Computed values

Q: What does GGA-PBEsol give for Hg₂PoTe [P4/mmm]?
A: The incompressibility is 57 GPa.

Task: estimate the r2SCAN meta-GGA result for PtCu₅Zn₆ [Immm] (remark: doubtful: it relaxed to a cell whose proportions differ from the given one's by over 8%).
Answer: incompressibility 142 GPa

Task: estimate the PET-OMat-S (machine-learned potential) result for AuAsTe₄ [C2/m].
Answer: incompressibility 23 GPa

Task: estimate the GGA-PBEsol result for Fe₂Pt₂Pd₅ [C2/m].
Answer: incompressibility 214 GPa

Task: estimate the rigid-ion Morse (force field) result for BaMg2Ti2O7 [Cmm2].
Answer: incompressibility 126 GPa

Q: What does PET-OMAD-S (machine-learned potential) give for Ta₈Ag [I4/mmm]?
A: The incompressibility is 182 GPa.

Task: estimate the MEAM (force field) result for Co3Cu4 [I4mm].
Answer: incompressibility 164 GPa

Q: What does rVV10 give for PtPdTe₃Se [P3m1]?
A: The incompressibility is 58 GPa.

Q: What does MACE-MPA-0+D3(BJ) (machine-learned potential) give for CuAlSeTe [Cc]?
A: The incompressibility is 63 GPa.

Q: What does GGA-PBEsol give for Y₃PSe₂ [P-3m1]?
A: The incompressibility is 87 GPa.

Q: What does DFT-LDA give for KNaH₂ [P4/mmm]?
A: The incompressibility is 21 GPa.

Q: What does PET-MAD-S 1.6 (machine-learned potential) give for CaMg₂CdTe₄ [I4/mmm]?
A: The incompressibility is 45 GPa.